Computed values

r²SCAN predicts that (O2)_i in a-InGaZnO4 (3 K/ps quench) (charge -1, as a superoxide ion, with O bonded to Zn at 2.18 Å, Ga at 2.33 Å, and O bonded to In at 2.31 Å, In at 2.38 Å) (remark: a learned potential made the glass) has an internuclear separation of the bonded O–O pair of 1.324 Å, a maximum harmonic wavenumber ν̃_max of the defect atoms, host held fixed of 1135 cm-1 and an average net Bader charge on that O of -0.42 e.